First-principles data

We ran DFT (LDA) on monoclinic SnI$_{3}$ (C2/m) and found that its average volume per atom is 43.9 Å^3/atom.